First-principles data

Formula; Symmetry; Case; Method; Remark; Result
SiHCl₃(ad) → SiHCl₂(ad) + Cl(ad) on Co/Si-terminated CoSi(100) precovered with 20.5 × 10¹⁴ Co atoms/cm²; -; 1.17 nm² cell; harmonic transition-state theory on RPBE//rev-vdW-DF2; "an adsorbed state may be short-lived; further bonds break past the saddle"; log10(k_rev/s⁻¹) at 300 °C, per site at unit coverages -9.3
low-density amorphous InGaZnO₄ (4.75 g/cm³); -; "O atom (bonded to 2 Ga and 1 Zn; 3.63 Å from the defect) at an O vacancy holding two H (charge 0; as two H on metals; the missing O was bonded to 2 In, 1 Ga and 1 Zn; nearest metals In at 2.0 Å, Ga at 2.3 Å, Zn at 2.6 Å, In at 2.6 Å and Zn at 3.5 Å)"; DFT-r2SCAN; "not checked against measurements; a learned potential made the glass; includes a lasting rearrangement of the glass; with the core hole its sign may differ"; "ΔEB(O 1s, initial state) with respect to the pristine-film O average 0.10 eV; O 1s BE shift (initial state only, same atom, defective minus pristine) 0.13 eV"
ordered Mg₀.₁₂₅Zn₀.₈₇₅Se; F4̄3m, No. 216; point defect Ag_Zn, an ordered alloy, on the 4b site with 4 Se neighbours at a mean 2.47 Å; DFT-r2SCAN; -; "closest silver–selenium distance, charge state 0 2.59 Å; displacement of Ag from the lattice site in charge state 0 0.02 Å; closest silver–selenium distance, charge state -1 2.60 Å; displacement of Ag from the lattice site in charge state -1 0.04 Å"
theta-Al₂O₃; -; tantalum interstitial migration, path: the lowest for long-range travel along one line, charge +2; DFT-HSE06; "a rival form or path lies close; not checked against measurements"; migration volume (positive if pressure raises the barrier) 0.5 Å³
Fe replacing Ga, plus added H, near the interface of an amorphous SiO₂ layer on amorphous InGaZnO₄; -; 2.6 Å into the amorphous InGaZnO4 from interface 1; HISS; "one site in one model; includes a wider rearrangement of the stack; not checked against measurements"; "E_bind of H (isolated-atom reference, positive = stable against loss of the atom), same charge +2 with and without the atom 5.63 eV; binding energy of H relative to a free H atom (positive if bound), Fermi level at the VBM of amorphous InGaZnO₄ 6.27 eV"
COOH adsorbed on Ir(211) precovered with 1.6 (EtCp) per nm²; -; 1.82 nm² cell; optB88-vdW//rev-vdW-DF2; "the same calculation in rev-vdW-DF2 missed its lab check on clean surfaces; the clean surface's cell may differ in width"; weakening of adsorption relative to the clean surface (positive if weaker) -0.02 eV
gas-phase abstraction reaction of Cl atoms with CoH(PF₃)₄ to give Co(PF₃)₄ and HCl; -; -; PBE0-D3(BJ)//ωB97X-D3(BJ) (ωB97X-V for some structures); the same calculation in ωB97M-V missed its lab check on activation energies; enthalpy of activation at 298 K (doublet pathway, from separated reactants) -96.6 kJ mol⁻¹
Al(C₂H₅)₃* → Al(C₂H₅)₂* + C₂H₅* on C₂H₅-precovered, Al-terminated θ-CuAl₂(001) (6.2 C₂H₅/nm²); -; 1.46 nm² cell; optB88-vdW//rev-vdW-DF2; "the same calculation in rev-vdW-DF2 missed its lab check on clean surfaces' barriers; the surface itself rearranges; the layer has a lower arrangement that the search missed; the layer rearranges into a higher form than its reference, and a lower one may exist"; ETS − EIS, with the adsorbed reactant as initial state 2.44 eV